{"formula": "wurtzite AlN", "sg": "P63mc", "case": "Si on Al's site next to interstitial N, charge -1, spin 1/2, about C1 symmetry, nucleus: N with 3 Al at 1.84 to 1.95 Å and 1 Si at 1.85 Å, 1.85 Å from the atom with the most spin", "xc": "HSE06 hybrid DFT", "remark": "this charge is never the stable one", "¹⁴N principal hyperfine coupling constant (smallest in magnitude) [MHz]": 29.9, "¹⁴N A-tensor eigenvalue of intermediate magnitude [MHz]": 30.0, "largest-magnitude principal value of the ¹⁴N hyperfine tensor [MHz]": 38.7, "core-polarization contribution to the ¹⁴N isotropic hyperfine coupling constant [MHz]": -2.17}
{"formula": "gallium(III) nitride", "case": "aluminum-calcium pair (Al_Ga–Ca_Ga), charge 0, spin 1/2, about C1 symmetry, nucleus: N with 3 Ga at 1.96 to 1.98 Å and 1 Ca at 2.26 Å, with the most spin", "xc": "HSE06 hybrid DFT", "¹⁴N principal hyperfine coupling constant (smallest in magnitude) [MHz]": -7.98, "¹⁴N A-tensor eigenvalue of intermediate magnitude [MHz]": -8.03, "largest-magnitude principal value of the ¹⁴N hyperfine tensor [MHz]": 100, "core-polarization contribution to the ¹⁴N isotropic hyperfine coupling constant [MHz]": -36.6}
{"formula": "monoclinic hafnium dioxide", "sg": "P21/c, no. 14", "case": "nitrogen-zirconium pair (N_O–Zr_Hf), charge 0, spin 1/2, on the O site with 3 Hf at a mean 2.08 Å, about C1 symmetry, nucleus: N with 2 Hf at 2.10 to 2.11 Å and 1 Zr at 2.19 Å, part of the defect and with the most spin", "xc": "HSE06 hybrid DFT", "remark": "this charge is never the stable one", "¹⁴N principal hyperfine coupling constant (smallest in magnitude) [MHz]": -19.7, "¹⁴N A-tensor eigenvalue of intermediate magnitude [MHz]": -20.6, "largest-magnitude principal value of the ¹⁴N hyperfine tensor [MHz]": 88.3, "core-polarization contribution to the ¹⁴N isotropic hyperfine coupling constant [MHz]": -36.4}
{"formula": "β-trisilicon tetranitride", "case": "boron-magnesium pair (B_Si–Mg_Si), charge -2, spin 1/2, about Cs symmetry, nucleus: N with 1 B at 1.56 Å, 1 Si at 1.74 Å and 1 Mg at 2.00 Å, with the most spin", "xc": "HSE06 hybrid DFT", "¹⁴N principal hyperfine coupling constant (smallest in magnitude) [MHz]": -10.5, "¹⁴N A-tensor eigenvalue of intermediate magnitude [MHz]": -10.8, "largest-magnitude principal value of the ¹⁴N hyperfine tensor [MHz]": 104, "core-polarization contribution to the ¹⁴N isotropic hyperfine coupling constant [MHz]": -37.5}
{"formula": "hexagonal boron nitride", "case": "beryllium-beryllium pair (Be_B–Be_B), at the measured lattice, charge -1, spin 1/2, about C2 symmetry, nucleus: N with 1 B at 1.41 Å and 2 Be at 1.58 Å, with the most spin", "xc": "HSE06 hybrid DFT", "¹⁴N principal hyperfine coupling constant (smallest in magnitude) [MHz]": -17.7, "¹⁴N A-tensor eigenvalue of intermediate magnitude [MHz]": -18.5, "largest-magnitude principal value of the ¹⁴N hyperfine tensor [MHz]": 86.8, "core-polarization contribution to the ¹⁴N isotropic hyperfine coupling constant [MHz]": -34.1}
{"formula": "Si2N2O", "sg": "Cmc21", "case": "B on Si's site next to O on N's site, charge +1, spin 1/2, about C1 symmetry, nucleus: N with 3 Si at 1.70 to 1.75 Å, 2.72 Å from the atom with the most spin", "xc": "HSE06 hybrid DFT", "¹⁴N principal hyperfine coupling constant (smallest in magnitude) [MHz]": 2.12, "¹⁴N A-tensor eigenvalue of intermediate magnitude [MHz]": 2.24, "largest-magnitude principal value of the ¹⁴N hyperfine tensor [MHz]": 10.9, "core-polarization contribution to the ¹⁴N isotropic hyperfine coupling constant [MHz]": -2.74}
{"formula": "α-quartz germanium oxide", "sg": "P3121, no. 152", "case": "nitrogen-nitrogen pair (N_O–N_O), charge +1, spin 1/2, about C1 symmetry, nucleus: N with 1 N at 1.35 Å and 2 Ge at 1.95 to 1.96 Å, part of the defect and with the most spin", "xc": "HSE06 hybrid DFT", "¹⁴N principal hyperfine coupling constant (smallest in magnitude) [MHz]": 2.76, "¹⁴N A-tensor eigenvalue of intermediate magnitude [MHz]": 3.93, "largest-magnitude principal value of the ¹⁴N hyperfine tensor [MHz]": 81.8, "core-polarization contribution to the ¹⁴N isotropic hyperfine coupling constant [MHz]": -26.4}